Calculated properties

formula	symmetry	case	functional	remark	result
sinoite (disilicon dinitride oxide)	-	defect pair of F at the O position and an O vacancy, charge -1	r²SCAN	such values missed their lab check	initial-state N 1s core-level binding energy shift relative to the pristine crystal for an atom 3.1 Å from the defect center -0.46 eV; initial-state N 1s core-level binding energy shift relative to the pristine crystal for an atom 4.3 Å from the defect center -0.39 eV; initial-state N 1s core-level binding energy shift relative to the pristine crystal for an atom 4.4 Å from the defect center -0.65 eV; initial-state N 1s core-level binding energy shift relative to the pristine crystal for an atom 4.5 Å from the defect center -0.34 eV; initial-state O 1s core-level binding energy shift relative to the pristine crystal for an atom 4.7 Å from the defect center -0.68 eV
O-covered Mo(110) (0.50 ML, threefold sites, 2×1)	-	surface Mo atom (bonded to 2 O and 10 Mo, and to O and C of the adsorbate; 1.1 Å below the adsorbate-free surface's top heavy atom) beside reacted tricarbonyl(1,3-cyclohexadiene)ruthenium (split into C8H8O2Ru (on Mo and O) and CO (on Mo)), coverage 0.89 per nm²	r²SCAN on r²SCAN+rVV10 geometries	other products may be lower	Bader atomic charge q(Mo) in the electronic ground state 0.77 e; final-state partial charge on Mo from Bader analysis, including the charge of the core hole 0.31 e
pair of neutral Li and Ne atoms in vacuum	-	lowest electronic state found, classical scattering by the repulsive part of the potential, by centre-of-mass energy	scalar-relativistic ωB97M-V	not checked against measurements	diffusion cross section at 100 eV 1.17 Å²; diffusion cross section at 300 eV 0.467 Å²; diffusion cross section at 1000 eV 0.150 Å²; diffusion cross section at 3000 eV 0.0455 Å²
2H-WSe$_2$:N (P63/mmc, [N] = 5.0×10²⁰ cm⁻³, 1.56% of Se sites)	-	bulk layered crystal, periodic array of neutral dopants, at the undoped r2SCAN+rVV10 lattice, no spin-orbit coupling	TASK on r²SCAN+rVV10 geometries	not checked against measurements; its carriers are neither clearly free nor bound	net magnetic moment per dopant 0.79 μ_B; N local moment 0.13 μ_B; magnetic moment on the neighbours of N 0.05 μ_B
clean ruthenium (0001) surface	-	reaction Hf(MeCp)2Me(OMe) → Hf(MeCp)2(OMe)* + Me* (Hf(MeCp)2Me(OMe) = methoxo(methyl)bis(methylcyclopentadienyl)hafnium) at a full inhibitor layer of (dimethylamino)trimethylsilane (bound by SiMe3(NMe2) → SiC5H14N* + ½ H2; 1.9 per nm²), 1.57 nm² cell, gas at 10 Pa	transition-state theory on r²SCAN+rVV10	not checked against measurements; a product has no bond to the surface, and might desorb; from a constrained structure, not a true saddle; the inhibitors move aside, over an unknown barrier; the product can fall back, so it assumes a further step that takes 1 s; the top may be a constrained point on the way into the layer; with estimated vibrations	log10 of net reaction events per site per second at 150 °C, disregarding competing reactions -17.8; log10 of net reaction events per site per second at 250 °C, disregarding competing reactions -17.8; log10 of net reaction events per site per second at 350 °C, disregarding competing reactions -17.8
gas-phase reaction HfCpCl3 → HfCpCl2 + Cl	-	-	r²SCAN-D4//PBE0-D3(BJ)	not checked against measurements	ΔH_298K of reaction 487.5 kJ mol⁻¹
a-In–Ga–Zn–O with cation ratio In:Ga:Zn = 2:2:1	-	Zn atom (bonded to 4 O; to 3 O without the defect; 2.51 Å from the defect) at interstitial H (charge -1; as a hydroxyl; nearest metals In at 2.5 Å, Zn at 2.5 Å, In at 2.9 Å, Zn at 3.0 Å and In at 3.2 Å)	LAK on r²SCAN geometries	such values missed their lab check; a learned potential made the glass; metals trap two of the electrons, and in HSE06 such forms are almost never as stable as charge +1; includes a lasting rearrangement of the glass	⁶⁷Zn C_Q -14.1 MHz
amorphous SiO2 with 4.1 OH per nm²	-	reaction O-[C3H9Si]* + AlCl3 → O-AlCl2* + [C3H9Si]Cl at a full inhibitor layer of (dimethylamino)trimethylsilane (bound by SiMe3(NMe2) + H* → SiC3H9* + C2H7N; 2.8 per nm²), 1.45 nm² cell, gas at 10 Pa	transition-state theory on r²SCAN+rVV10	not checked against measurements; one patch of a glass that a learned potential made; the slab has a lower form; with estimated vibrations	Arrhenius activation energy E$_a$ with the adsorbed state as initial state, T = 250 °C 1.17 eV; base-10 logarithm of the Arrhenius A factor for reaction from the adsorbed precursor state in s⁻¹ at 250 °C 12.7; log10 of the rate constant from the adsorbed state in s⁻¹ at 250 °C 1.4; common logarithm of the rate coefficient for the reverse process (per second) at 250 °C 6.0; log10 of the probability of reaction per gas-surface collision at 250 °C -8.2
amorphous InGaZnO$_4$ cooled from the melt at 270 K/ps	-	Ga atom (neighbours O at 1.87, 1.92, 1.98, 1.99 and 2.06 Å; nearest metal In at 3.00 Å; 4.92 Å from the defect) at an O vacancy (charge +1; the missing O was bonded to 1 In, 1 Ga and 2 Zn; nearest metals Ga at 1.8 Å, In at 2.1 Å, Zn at 2.3 Å, Zn at 2.5 Å and In at 3.6 Å)	HSE06 on r²SCAN geometries	not checked against measurements; a learned potential made the glass; this method's Ga and In couplings were 30 to 70% too small in two measured radicals; the isotropic part lacks core polarization; this form is never the stable one in HSE06	isotropic hyperfine coupling a$_{iso}$ of gallium-69 71.3 MHz; ⁶⁹Ga hyperfine tensor principal component with the smallest absolute value 68.6 MHz; intermediate-magnitude principal value of the ⁶⁹Ga hyperfine tensor 68.7 MHz; ⁶⁹Ga hyperfine coupling A$_{zz}$ (largest-magnitude principal value) 76.6 MHz
amorphous Al2O3 with 7.2 OH per nm²	-	O atom (bonded to H and C; donating an H bond to O) of intact adsorbed EtCOOH, coverage 0.90 per nm²	r²SCAN on r²SCAN+rVV10 geometries	one small patch, and a learned potential made the glass; the surface is metastable, as it has a lower form	Bader atomic charge q(O) in the electronic ground state -1.24 e; final-state partial charge on O from Bader analysis, including the charge of the core hole -0.73 e; Bader electrons gained by the adsorbate upon core-hole creation (overestimates the charge transfer) 0.14
thermal ALD of IrSi on Si-terminated IrSi(011) (axes b < a < c) from IrCp(CO)2, then SiH4	-	doses: 10 Pa for 2 s then 100 Pa for 10 s, with 5 s purges	a mean-field microkinetic model on optB88-vdW//rev-vdW-DF2 (worse than guessing on published processes)	this model missed its lab check; growth from the precursor alone may be false; the precursor already loosens a ligand as it lands; the model has no sink for the precursor's carbon, so any that stays limits growth; no growth of IrSi, with solid C favoured; that may be false, as this functional puts deposition too far uphill; not yet steady	net Ir gain per ALD cycle at a substrate temperature of 100 °C 0.00 atoms/nm²; net Si gain per ALD cycle at a substrate temperature of 100 °C 0.00 atoms/nm²
electron-induced heterolytic cleavage MnH(CO)2 → Mn(CO)2⁺ + H⁻ in the gas phase	-	-	ωB97M-V//ωB97X-D3(BJ)	not checked against measurements; a ground state's spin is unsure	0 K thermochemical threshold energy 8.13 eV
Si(100)-(2×1) slab, one OH plus one H per dimer, every OH on the same row side, after Cl substitution of 3.4 OH per square nanometre	-	removal of one surface atom as SiCl(g), 1.18 nm² cell	rev-vdW-DF2//r²SCAN+rVV10	not checked against measurements; an upper bound	ΔE$_{rem}$ (minimum over sites found, any ligands supplied by the surface) 5.83 eV
Ge	Fd-3m	intrinsic stacking fault on (111)	HSE06 on r²SCAN geometries	-	fault energy per unit area 68.6 mJ/m²
gaseous TiCl2(NEt2)⁻	-	anion of: dichloro(diethylamido)titanium	ωB97M-V//ωB97X-D3(BJ)	-	ground-state multiplicity 3
gas-phase ion-pair formation e⁻ + 2-C5F8 → CF3CF2CCCF2⁺ + F⁻ + e⁻	-	parent molecule: octafluoro-2-pentyne	PBE0-D3(BJ)//ωB97X-D3(BJ)	not checked against measurements	0 K thermochemical threshold energy 10.08 eV
bare anatase TiO2(101)	-	ordered monolayer of the phosphonic acid C18H39O3P (R-PO(OH)2 → RPO3H* + H*, R = octadecyl, H* on a surface anion), 2.58 molecules per nm², 1 per cell	optB88-vdW on rev-vdW-DF2 geometries	this kind of calculation missed its lab check; such changes were mostly too negative	ΔΦ (vacuum level shift, no band bending) -1.34 eV
β-silicon nitride	No. 176	B at the N position, on the 2c site with 3 Si neighbours at a mean 1.73 Å	DD-RSH-CAM	-	nearest-neighbour B–Si distance, charge state -1 1.86 Å; Δr(B) from the lattice site, q = -1 0.01 Å; nearest-neighbour B–Si distance, charge state -2 1.80 Å; Δr(B) from the lattice site, q = -2 0.02 Å
gaseous GeN⁺	-	triplet, cation of: germanium mononitride	ωB97X-D3(BJ)	-	zero-point vibrational energy (ZPVE) 0.042 eV; harmonic frequency ω$_e$ 673 cm-1
CHOH(ads) → COH(ads) + H(ads) on Al$_3$Sc(111) with mixed Al/Sc termination	-	-	harmonic transition-state theory on rev-vdW-DF2	this method missed its lab check on barriers	log10 of the forward rate constant in s⁻¹ at 200 °C 0.8; log10 of the forward rate constant in s⁻¹ at 300 °C 3.1; log10 of the forward rate constant in s⁻¹ at 400 °C 4.7; log10 of the reverse rate constant in s⁻¹ at 300 °C, per site at unit coverages 7.1
Ti(CH3CH(CH3)O)3(CH3C(CH3)O) adsorbed on Si-terminated C49-TiSi2(021) (axes a < c < b)	-	-	r²SCAN+rVV10//rev-vdW-DF2	the same calculation in rev-vdW-DF2 missed its lab check	formation energy taking Ti(s), CH$_4$(g), H$_2$O(g) and H$_2$(g) as the reference states 3.06 eV
indium aluminum nitride InAl$_7$N$_8$	No. 8	Ru at the Al position, an ordered alloy, on the 4b site with 4 N neighbours at a mean 1.90 Å	r²SCAN with HSE06 band edges	such peaks were too low in GaN	PL peak position for radiative hole capture by the 0 charge state 1.93 eV
pair of neutral Ag and Te atoms in vacuum	-	lowest electronic state found, relative to the separate atoms	scalar-relativistic CCSD(T)	not checked against measurements	E$_{int}$ at R = 0.9 Å 436.1 eV; E$_{int}$ at R = 1 Å 280.2 eV; E$_{int}$ at R = 1.1 Å 178.5 eV; E$_{int}$ at R = 1.2 Å 113.5 eV; E$_{int}$ at R = 1.3 Å 72.48 eV; E$_{int}$ at R = 1.4 Å 46.05 eV
Y-doped polar orthorhombic HfO$_2$ (Pca2₁) with Y on 6.25% of cation sites and charge-compensating vacancies on 1.56% of O sites	-	stress-free, one quasi-random Hf30Y2O63 cell, lowest unconstrained path found for polarization reversal in 32 formula units	HSE06 on r²SCAN+rVV10 geometries	not checked against measurements	polarization reversal barrier 61.5 meV per formula unit